compound, space group, system, theory, result
Rb2In2As2O, C2/m, -, DFT (PBEsol), 50th-percentile optical transition energy 3.562 eV
CdMgTe2, "Amm2, orthorhombic", +3% [010] uniaxial strain, DFT (r2SCAN), 50th-percentile optical transition energy 5.052 eV; elastic strain energy 2.100 meV/atom; stress along the uniaxial loading direction (positive for tension) 0.678 GPa
RbCO, "I4/mmm, tetragonal", -, DFT (r2SCAN), 50th-percentile optical transition energy 9.354 eV
ZnCu2SiS4, "Pmn21, orthorhombic", +0.75% [001] uniaxial strain, DFT (r2SCAN), 50th-percentile optical transition energy 6.151 eV; elastic strain energy 0.436 meV/atom; stress along the uniaxial loading direction (positive for tension) 1.121 GPa
Ga4NPAs2, "P-4m2, tetragonal", -, DFT (r2SCAN), 50th-percentile optical transition energy 4.638 eV
AlBi2S4I, "C2/m, monoclinic", -, DFT (PBEsol), 50th-percentile optical transition energy 3.769 eV
ScGa2B2N5, "R3m, rhombohedral", using the Ga2AlB2N5 cell parameters, DFT (r2SCAN), 50th-percentile optical transition energy 8.742 eV
SnPbO2, "Pmmn, orthorhombic", using the BaSnO2 cell parameters, mBEEF, 50th-percentile optical transition energy 4.648 eV